Simulation summary

- additional O atom in a-Ti38B25N37, averaged over cells, excluding ZPE: RPBE on rescaled r2SCAN geometries (remark: not checked against measurements; a cell of the glass isn't fully settled; the settled glass's own saddles weren't calculated, which makes the barrier unsure; for H in metallic glasses such barriers are mostly above the measured ones; a learned potential made the glass) activation energy of permeation (per atom, from triplet O2 gas) -0.85 eV
- amorphous InGaZnO_x (In/Ga/Zn molar ratio 2/3/1), O atom (bonded to 2 In and 1 Ga; 3.27 Å from the defect) at an O vacancy holding one H (charge +1; as H on metal; the missing O was bonded to 2 In and 2 Ga; nearest metals Ga at 1.9 Å, In at 2.3 Å, Ga at 2.5 Å, In at 2.8 Å and Ga at 3.6 Å): HSE06 on r2SCAN geometries (remark: such values missed their lab check; a learned potential made the glass) quadrupole coupling C_Q of ¹⁷O 5.80 MHz
- CuAu-type InGaAs2, substitutional Ag impurity at the Ga site, ordered phase of the alloy, minimum-energy defect configuration at each q: HSE06 (remark: not checked against measurements) transition level above the valence band top at a hydrostatic volume change of -1.5% (-1/-2) 0.496 eV, transition level above the valence band top at a hydrostatic volume change of +1.5% (-1/-2) 0.469 eV, transition level above the valence band top at -2% biaxial strain in the (001) plane (-1/-2) 0.314 eV, transition level above the valence band top at -1% strain under uniaxial stress along [100] of the tetragonal cell (-1/-2) 0.406 eV, transition level above the valence band top at +1% strain under uniaxial stress along [100] of the tetragonal cell (-1/-2) 0.482 eV
- the aqueous cleavage of the Si-Si bond of SiH3-SiH3 (a cluster model of silicon) by HF2⁻, 1 further explicit water, etchant at 1 mol/L, associative path: PBE0-D3(BJ)/SMD//B3LYP-D4 (remark: this method missed its lab check; with so few waters the separated reactants lie too high, so the etchant seems too reactive) Gibbs energy of the reactant complex relative to the separated reactants (25 °C) 31.9 kJ/mol, Gibbs energy of the intermediate relative to the separated reactants (adduct, 25 °C) 63.7 kJ/mol, Gibbs energy of the second transition state relative to the separated reactants (Si-Si breaks and 2 H transfers, 25 °C) 99.2 kJ/mol, Gibbs energy of the product complex relative to the separated reactants (25 °C) -55.3 kJ/mol
- amorphous gallium zinc oxide with an atomic Ga:Zn ratio of 1:1, Zn atom (bonded to 4 O; to 5 O without the defect; 3.76 Å from the defect) at interstitial H (charge -1; as H on metal; nearest metals Ga at 1.5 Å, Zn at 2.1 Å, Ga at 2.7 Å, Zn at 2.9 Å and Ga at 3.1 Å): r2SCAN (remark: such values missed their lab check; a learned potential made the glass; usually not the lowest form at this charge; includes a lasting rearrangement of the glass) quadrupole coupling C_Q of ⁶⁷Zn 43.4 MHz, field-gradient asymmetry η 0.59
- HfO2/SiO2/strained-Si0.75Ge0.25(001) stack (Si in-plane lattice parameter), Si atom (bonded to 1 O at 1.63 Å, 1 C at 1.86 Å and 2 Ge at 2.37 Å; bonded to the added C; 0.4 Å into the Si0.75Ge0.25 from the Si0.75Ge0.25/SiO2 interface at the channel's lower face) at a Si dangling bond (backed by two Ge and one O) with added CH3 (charge 0; 1.1 Å into the amorphous SiO2 from the Si0.75Ge0.25/SiO2 interface at the channel's lower face) in a stack: PBEsol ΔSCF on HSE06 geometries (remark: atoms' shifts narrowly missed their lab check; one small model of the interface; the alloy is an ordered stand-in; the frozen core made Si's shifts 12% too large in test molecules) core-level Si 2p binding-energy shift (relative to the same atom without the defect) -0.07 eV, initial-state part of the Si 2p shift (relative to the same atom without the defect) -0.07 eV, final-state (screening) part of the Si 2p shift (relative to the same atom without the defect) 0.00 eV
- fluorinated (-111) facet of m-HfO2 (θ_F = 18.3 nm⁻²), surface Hf atom (bonded to 3 O, 4 F and H; 2.1 Å below the adsorbate-free surface's top heavy atom) beside intact adsorbed SiH2(NHtBu)2, adsorbate coverage of 0.76 per nm²: r2SCAN+rVV10 (remark: the surface is metastable, as it has a lower form; a bond of the surface opens) shortest bond length Hf-O 1.96 Å, longest bond length Hf-O 2.26 Å, shortest bond length Hf-F 2.03 Å, longest bond length Hf-F 2.39 Å, bond length Hf-H 2.08 Å
- reaction Cu(hfac)(cod)* → Cu(cyclo[CH2CH2CHCHCH2CHCHCH])(hfac)* + H* on Al-terminated θ-CuAl2(001) precovered with 1.6 hfac per nm², 1.83 nm² cell, cod: 1,5-cyclooctadiene, hfac: hexafluoroacetylacetonate: rev-vdW-DF2 (remark: the barrier may be far too high, as the path may not begin at the reactant's lowest pose; the surface itself rearranges; the layer rearranges into a higher form than its reference, and a lower one may exist; the barrier may be too low, as DFT didn't follow the whole path) C-H distance in the transition state (breaking bond) 1.86 Å, magnitude of the transition state's imaginary frequency (rigid slab) 437 cm-1, net Bader charge on the adsorbate in the transition state -2.59 e, zero-point correction to the forward barrier -0.18 eV